According to BEEF-vdW, Cs3RbF8 (cesium rubidium fluoride) (Immm) (remark: doubtful: it includes the strain energy of another functional's geometry) has a ΔH_f of -1.88 eV atom⁻¹.

At the WC level, a trigonal tellurium(0001) slab (P3_121) (film 7.9 angstroms in thickness) (remark: doubtful: it includes the strain energy of another functional's geometry) shows a γ_surf of 0.70 J m⁻².

At the HSE level, the (110) face of Ag4Cu intermetallic (P4/mmm) (film 8.1 angstroms in thickness) (remark: doubtful: it includes the strain energy of another functional's geometry) shows a γ_surf of 0.90 J m⁻².

At the r²SCAN level, the (010) surface of FeTa2O6 (C2/m) (7.5 Å film) shows an ionization potential of 3.73 eV.

At the GGA-PBEsol level, La on the Ta site in Ta3Sn intermetallic (Pm-3n) (sublattice concentration 1/24) shows an energy of substitution of 2.09 eV.

At the MACE-MPA-0 (machine-learned potential) level, a neutral missing B atom in La5B2N4O2 (P-1) (supercell size: 26 atoms, reference: pure elements) shows an energy of formation of 2.81 eV.

At the r2SCAN+rVV10 level, the (11-20) surface of RaPbTeO6 (P312) (8.3 Å film) (remark: doubtful: the cell isn't fully relaxed) shows an ionization potential of 7.07 eV.

At the DFT-LDA level, Sn on the Al site (11-fold site) in delta-Al3Ni2 (sublattice concentration 1/18) (remark: doubtful: it includes the strain energy of another functional's geometry) shows an energy of substitution of 0.59 eV.